Calculated properties

reaction Si3H8* → SiH3SiH2* + SiH3* on Si-terminated PtSi(011) (axes b < a < c) precovered with 3.8 CH3 per nm², surface cell area 1.58 nm² by harmonic transition-state theory on optB88-vdW//rev-vdW-DF2 (remark: the same calculation in rev-vdW-DF2 missed its lab check on clean surfaces' barriers) → decadic logarithm of the forward rate coefficient in s⁻¹ at 200 °C 4.7, decadic logarithm of the forward rate coefficient in s⁻¹ at 300 °C 5.9, decadic logarithm of the forward rate coefficient in s⁻¹ at 400 °C 6.7, log₁₀(k_−1/s⁻¹), reverse step, per site with θ = 1 for each reacting adsorbate, T = 300 °C -5.8, log10 of the reactive sticking coefficient at 300 °C, neglecting site blocking by the layer -4.9
InGaZnO4 with an amorphous structure, Ga atom (bonded to 4 O; 3.27 Å from the defect) at an O vacancy with one H 2.2 Å away (charge -1; as H on metal; the missing O was bonded to 1 Ga and 2 Zn; the metals nearest to the vacant site are Zn at 1.6 Å, Ga at 1.7 Å, Zn at 1.7 Å, Zn at 2.7 Å and Zn at 3.3 Å) by LAK on r²SCAN geometries (remark: such values missed their lab check; a learned potential made the glass; it may ionize in a larger cell; metals trap two of the electrons, and in HSE06 such forms are almost never as stable as charge +1) → ⁷¹Ga quadrupolar coupling constant C_Q 15.5 MHz
beta-SiC, iridium-on-silicon substitution, 3C polytype, charge 0, spin 1/2, about Cs symmetry, nucleus: Ir with 4 C at 1.99 to 2.00 Å, part of the defect and with the most spin by PBEsol on HSE06 geometries (remark: transition-metal guests' couplings missed their lab check; probably depends on the cell's size; much of the isotropic part may be the PAW potential's error; the PAW potential made test molecules' isotropic parts too large; the orbital term is left out, and may be large; the isotropic part lacks core polarization) → isotropic hyperfine constant a_iso of iridium-193 -3.96 MHz
gaseous Ga(iPr)2, name: diisopropylgallium by binary-encounter-Bethe (BEB) theory on G0W0 levels//ωB97X-D3(BJ) (remark: not checked against measurements) → energy of the electron-impact ionisation cross-section maximum 70 eV
SiO2(101)-supported Pd_2 (α-cristobalite phase, 2.4 –OSiMe3 and 2.4 –OH per nm² of surface), unreacted with the surface by r²SCAN+rVV10 (remark: this method missed its lab check; may include a change of the surface itself; an atom lies within the surface; rests on an intact structure that is metastable against reacting with the surface) → E_upright/heaped − E_flat 0.41 eV
gas-phase reaction Pt(CO)3(PF3) → Pt(CO)2(PF3) + CO by a collision-limit estimate on ωB97M-V//PBE0-D3(BJ) (remark: not checked against measurements) → common logarithm of an upper bound on the high-pressure-limit rate constant in s⁻¹ at 200 °C 11.8, common logarithm of an upper bound on the high-pressure-limit rate constant in s⁻¹ at 300 °C 13.0
AlCpI adsorbed on Al/Cu-terminated η2-CuAl(001) (axes b < c < a) by rev-vdW-DF2 (remark: an adsorbate has partly split) → closest Al(ads)–Cu(surf) contact 2.32 Å, closest I(ads)–Al(surf) contact 2.69 Å, longest Al–C bond in the adsorbed species 2.38 Å, longest C–C bond in the adsorbed species 1.43 Å, length of the Al–I bond in the adsorbed state 3.21 Å
oxidative-addition channel of the gas-phase Ir(acac)(CO) + PH3 reaction leading to IrH(acac)(PH2)(CO), acac: acetylacetonate by PW6B95-D3(BJ)//ωB97X-D3(BJ) (remark: the same calculation in ωB97M-V missed its lab check on transition metals' reaction enthalpies) → reaction enthalpy ΔH_r (298 K) -195.9 kJ/mol
non-crystalline In-Zn oxide of metal composition In:Zn = 5:1, O atom (bonded to 4 In; 2.66 Å from the defect) at an O vacancy (charge +2; the missing O was bonded to 4 In; nearest metals In at 2.4 Å, In at 2.4 Å, In at 2.5 Å, In at 2.6 Å and Zn at 3.7 Å) by LAK on r²SCAN geometries (remark: such values missed their lab check; a learned potential made the glass) → ¹⁷O quadrupolar coupling constant C_Q 2.07 MHz
rock-salt PbSe (space group Fm-3m), In on Pb's site by r²SCAN+rVV10 → indium Bader net charge at a total defect charge of +1 1.22 e, indium Bader net charge at a total defect charge of -1 0.61 e
CH3 adsorbed on Mo(321) with a precoverage of 1.2 C6H6 nm⁻², surface cell area 1.67 nm² by optB88-vdW//rev-vdW-DF2 (remark: the same calculation in rev-vdW-DF2 missed its lab check on clean surfaces; the clean surface's cell may differ in width) → weakening of adsorption relative to the clean surface (positive if weaker) 0.02 eV
one adsorbed Zr atom on an Ir(111) substrate by r²SCAN+rVV10 (remark: this method missed its lab check on barriers) → hopping barrier along the easiest diffusion direction 0.404 eV
reaction of IrClF5 with HCl to form IrCl2F4 and HF in the gas phase by PBE0-D3(BJ)//ωB97X-D3(BJ) (remark: the same calculation in ωB97M-V missed its lab check on transition metals' reaction enthalpies; strong spin-orbit coupling is left out) → reaction enthalpy ΔH_r (298 K) -39.2 kJ/mol
NH2/OH/NH-terminated a-Si2N2O (1.7, 3.4 and 3.4 groups/nm², respectively), etch step (*NH)2(*O)Si(OH) + HF(g) → (*NH)2SiF(OH) + *OH (HF breaking the Si-O back bond), Si site with initial bond lengths Si-O 1.62, 1.66 Å and Si-N 1.70, 1.73 Å, breaking the 1.66 Å bond, 1.18 nm² cell by rev-vdW-DF2//r²SCAN+rVV10 (remark: not checked against measurements; its edge-sharing tetrahedra may be unusually reactive; one patch of a glass that a learned potential made; one site of one small amorphous model; the product has a lower form; the surface is metastable, as it has a lower form) → reaction energy from separated reactants to product -0.45 eV
zinc blende AlN with Y on 16.7% of the cation sites, stress-free, one quasi-random Al40Y8N48 cell by LDA (remark: not checked against measurements) → energy relative to the wurtzite-type (B4) structure 128.7 meV per formula unit
atomic B on the Si/Ti-terminated C54-TiSi2(131) surface, axes a < b < c, 1.4 B atoms/nm², most stable site by RPBE on rescaled rev-vdW-DF2 geometries (remark: the same calculation in rev-vdW-DF2 missed its lab check on pure metals) → ΔE_B = E(B*) + (3/2) E(H2, gas) − E(*) − E(BH3, gas) -0.56 eV
the reaction Ru(tmm)(CO)3* → Ru(CO)3* + tmm* on Al/Ru-terminated RuAl(110), tmm: trimethylenemethane by harmonic transition-state theory on r²SCAN+rVV10//rev-vdW-DF2 (remark: the same calculation in rev-vdW-DF2 missed its lab check on barriers; DFT didn't follow the whole path; the slab's lower magnetic state isn't used) → log₁₀(k_−1/s⁻¹), reverse step, per site with θ = 1 for each reacting adsorbate, T = 300 °C 0.1, common logarithm of the reaction probability per molecule striking the surface from the gas at 300 °C 0.0
short-circuited CoSi2/o-Hf0.5Zr0.5O2/CoSi2 heterostructure (polar Pca2_1 phase, Si-terminated electrodes, all layers (001)-oriented), 8 cation planes thick, ordered alloy, fluorite-type CoSi2 strained to fit the film, abrupt single-domain model, polarization counted from cubic fluorite, with 1/2 O added for each outermost cation at its top interface, polarized away from the top interface, planes counted from the interface that the polarization points away from by r²SCAN+rVV10 (remark: not checked against measurements; the electrode is strained by up to 5.1%) → mean cation Bader charge q_Bader in cation plane 1 2.65 e, mean cation Bader charge q_Bader in cation plane 2 2.67 e, mean cation Bader charge q_Bader in cation plane 3 2.67 e, mean cation Bader charge q_Bader in cation plane 4 2.67 e, mean cation Bader charge q_Bader in cation plane 5 2.67 e, mean cation Bader charge q_Bader in cation plane 6 2.67 e
gas-phase ligand-exchange reaction SnH3(CH3) + AlH3 → SnH4 + AlH2(CH3) by ωB97X-D3(BJ) → Al-C distance (new bond, second product) 1.95 Å, MBO of the newly formed Al–C bond in product 2 1.07, Hirshfeld charge of the aluminum atom in the second product 0.52 e
gas-phase dissociative electron attachment e⁻ + MgCp(NEt2) → Mg(NEt2)⁻ + Cp by B2GP-PLYP-D3(BJ)//ωB97X-D3(BJ) (remark: not checked against measurements) → thermochemical reaction threshold ΔE(0 K) 2.68 eV
SiO2 on 4H-SiC(1-100), Si atom (bonded to 4 O at 1.58 to 1.84 Å; 3.2 Å from the defect's centre; 5.9 Å into the amorphous SiO2 from the other interface) at an O vacancy (charge +2; 4.6 Å into the amorphous SiO2 from the interface) in a stack by PBEsol ΔSCF on HSE06 geometries (remark: atoms' shifts narrowly missed their lab check; one small model of the interface; atoms move off their sites; a final state kept from drawing electrons into an empty level; the frozen core made Si's shifts 12% too large in test molecules; includes this model's interface dipole) → Si 2p CLS, final-state part (ref. mean line inside defect-free 4H-SiC) 1.48 eV
a single Zn adatom on Si(111), with one F on each top Si atom by HSE06//r²SCAN+rVV10 (remark: the same calculation in r2SCAN+rVV10 missed its lab check on barriers; an idealized termination) → hopping barrier along the easiest diffusion direction 0.006 eV
non-crystalline Ga-Zn oxide of metal composition Ga:Zn = 1:1, O atom (neighbours Ga at 1.86 Å (which has 3 O), Ga at 1.89 Å (4 O), Zn at 1.99 Å (4 O); H at 2.16 Å; 2.16 Å from the defect) at an O vacancy with one H 3.9 Å away (charge -1; as H on metal; the missing O was bonded to 3 Ga; the metals nearest to the vacant site are Ga at 1.3 Å, Ga at 1.5 Å, Zn at 1.8 Å, Zn at 3.2 Å and Zn at 3.3 Å) by LAK on r²SCAN geometries (remark: such values missed their lab check; a learned potential made the glass; metals trap two of the electrons) → ¹⁷O quadrupolar coupling constant C_Q 6.13 MHz, EFG asymmetry parameter η 0.10
hexagonal La2O3 (space group #164), Va_{O}-mediated S_{O} diffusion, path: the lowest for long-range travel within one plane, charge +2 by PBEsol (remark: not checked against measurements) → migration energy 1.66 eV, migration volume (positive if pressure raises the barrier) 7.7 Å^3, biaxial strain sensitivity of the activation energy for migration, (001) plane, tension positive -17 meV/%, lower limit over orientations of the slope of hopping barrier versus tensile strain, uniaxial loading along [100] -52 meV/%, upper limit over orientations of the slope of hopping barrier versus tensile strain, uniaxial loading along [100] 35 meV/%
ZnSe, niobium-on-zinc substitution by HSE06 (remark: a charge may not be stable) → maximum stable charge state 3 e
intermediate in the aqueous cleavage of the In-N bond of In(OH)F(H2O)-NHIn(OH)2(H2O) (a cluster model of InN) by H2O2 (keeping its O-O bond), 3 further explicit waters, etchant at 1 mol/L, a path on which the metal first binds the new group; at this point: with the bond whole and a new group other than water on the metal by ωB97M-V/SMD//B3LYP-D4 → WBI of the In–N bond to the leaving group 0.41, partial charge on the central In from IAO population analysis 1.56 e, IAO charge on the leaving N -1.01 e
a-SiO_x with x = 1.5 (simulation cell: Si44O66), reaction Si-O + NH3 → Si-NH2 + H-O of one molecule with one Si-O bond, after reaction at a typical 1.61 Å bond between the Si under attack (4 O neighbors) and the leaving O (2 Si neighbors, bond angle 165°) by r²SCAN+rVV10 (remark: the glass is a bond-switching model; other bonds change too) → Si–O distance (attacked atom to leaving atom) 3.20 Å, internuclear distance r between the attacked silicon and the nitrogen of the attacking molecule 1.75 Å, r(N_mol···H_transferred) 2.37 Å, distance between the leaving-group oxygen and the transferring hydrogen 0.97 Å
a single Zr adatom at an A step (with a square microfacet) of Hf(0001) by PBEsol (remark: the same calculation in r2SCAN+rVV10 missed its lab check on metal adatoms) → adsorption energy at the step foot, relative to the free atom (negative = bound) -6.497 eV
amorphous mixed oxide of indium, gallium and zinc in the atomic proportions 4:1:1, O atom (bonded to 4 In at 2.19 to 2.22 Å), undefected host, quenched structure no. 5 by r²SCAN (remark: such values missed their lab check; a learned potential made the glass) → ¹⁷O quadrupolar coupling constant C_Q 3.70 MHz, EFG asymmetry parameter η 0.24
missing oxygen atom near the interface of o-HfO2(100) on a-SiO2, depth 1.8 Å in o-HfO2 (from interface 1), 3-fold Hf-coordinated site by HISS (remark: one site in one model; the same calculation in HSE06 missed its lab check) → trap energy above the o-HfO2 valence band maximum, 0/-2 transition 5.78 eV
Pca2_1 ZrO2 (101) slab in vacuum (8 cation layers), polar along c, peroxide formed by adding 1 O to each face of the 37 Å² cell by r²SCAN on r²SCAN+rVV10 geometries (remark: not checked against measurements; includes the effect of the field from its faces' net charge; the bare film is only metastable; it may have no barrier to the lower form; only metastable) → surface peroxide formation energy E_f per extra O atom (bare slab reference, O2 reservoir, negative if favorable) -0.020 eV
non-crystalline In-Zn oxide of metal composition In:Zn = 1:1, In atom (bonded to 5 O; 2.67 Å from the defect) at an O vacancy (charge +2; the missing O was bonded to 2 In and 2 Zn; nearest metals In at 2.4 Å, In at 2.7 Å, Zn at 2.7 Å, Zn at 2.7 Å and Zn at 2.7 Å) by LAK on r²SCAN geometries (remark: such values missed their lab check, which had only other elements; a learned potential made the glass) → ¹¹⁵In quadrupole coupling C_Q (eQV_zz/h) -212 MHz